According to r²SCAN+rVV10, LiMn2IO6 in R3, #146 has a net spin moment of 0.20 Bohr magnetons per atom.
At the LDA level, Sc3TiIn4 in I4/mmm shows a net spin moment of 0.08 Bohr magnetons per atom.